[HSE06 ΔSCF on r²SCAN+rVV10 geometries] amorphous SiO2 with 4.1 OH per nm², C atom (in C3H10N, which has no bond to the surface; bonded to 2 H, N and C) of reacted HNEtMe (turned into C3H10N (with H from the slab, with no bond to the surface)), coverage 0.69 per nm² (remark: its lab check passed, but had no case like this; one small patch, and a learned potential made the glass; the surface is metastable, as it has a lower form; other products may be lower): C 1s XPS binding energy referred to the vacuum level of the surface before adsorption and calibrated to a single measured peak = 292.15 eV